Formula	Space group	Method	Result
Cu₂PdSn	No. 59	r2SCAN meta-GGA	resistivity times mean free path along worst axis 11.3 ×10⁻¹⁶ Ω m²
LaMgRh	Pnma	r2SCAN meta-GGA	resistivity times mean free path along worst axis 43.1 ×10⁻¹⁶ Ω m²
La₃Ga₄Ge₄	No. 10	r2SCAN meta-GGA	resistivity times mean free path along worst axis 138 ×10⁻¹⁶ Ω m²
V₂PdPt₅	No. 55	r2SCAN meta-GGA	resistivity times mean free path along worst axis 12.5 ×10⁻¹⁶ Ω m²; spin polarisation of current 36 %
Pu₂MnSi₂	No. 12	r2SCAN meta-GGA	resistivity times mean free path along worst axis 62.5 ×10⁻¹⁶ Ω m²; spin polarisation of current -66 %
Cu14ZnGe	Amm2	r2SCAN meta-GGA	resistivity times mean free path along worst axis 10.6 ×10⁻¹⁶ Ω m²
Y₆RhAu₅	No. 71	r2SCAN meta-GGA	resistivity times mean free path along worst axis 16.4 ×10⁻¹⁶ Ω m²
FeRhIr₂	No. 123	r2SCAN meta-GGA	resistivity times mean free path along worst axis 11.2 ×10⁻¹⁶ Ω m²